DFT results

Mg substituting for Ni at the Σ3 (111)[1-10] symmetric tilt grain boundary in CsCl-type NiAl, most stable site, one solute atom per 0.57 nm² by DFT (r2SCAN) → shortest Mg–Al interatomic distance involving the solute 2.60 Å, shortest Mg–Ni interatomic distance involving the solute 2.71 Å, Q_Bader(Mg solute) 1.57 e, Voronoi polyhedral volume of the Mg solute atom 13.0 Å^3